Computed values

Compound & Space group & Case & Method & Remark & Result & measured \\
\hline
beta-BiI & C2/m, no. 12 & Sn-on-Bi substitution (SnBi) (3-fold site), 1 of 12 replaced & r2SCAN+D3(BJ) & - & substitution energy 0.8 eV & - \\
TiPd$_3$Si$_3$Ge & Pm, no. 6 & - & LDA & - & density of states within about 0.4 eV of the Fermi level 0.487 states/eV per atom & - \\
ThRu2Ge2 & I4/mmm & (100) surface, 6.4 Å film & r2SCAN & - & surface energy 2.0 J/m2 & - \\
CdGeN$_2$ & P3m1, no. 156 & Al-on-Ge substitution (AlGe), (0001) biaxial strain ε$_∥$ = +1% (ordered-cell indexing), 11.1% Al & AM05 & doubtful & density of states within about 0.4 eV of the Fermi level 0.176 states/eV per atom & - \\
Ag & Fm-3m, no. 225 & neutral Ag vacancy (VAg), 27-site supercell, all Δμ = 0 relative to the elemental phases & SCC-DFTB (tight binding) & - & formation energy 1.2 eV & Ag (Fm-3m): vacancy formation energy = 1.1 eV (monovacancy) \\
WC-type NbN(11-20) slab & - & 8.9 Å slab & r2SCAN & - & work function 4.2 eV & NbN (phase not stated): work function = 3.92 eV \\
4H-SiC & P63mc & Sb substituting for Si (site 2 of 2), 1 in 16 & PBE & - & calculated widest gap near the Fermi level 1.994 eV; calculated gap between filled and empty levels 0.000 eV & undoped SiC (4H, P63mc): band gap = 3.27 eV \\
MgHgZn$_4$O$_6$ & Cm, no. 8 & - & PBEsol & - & volume 13 Å³/atom & - \\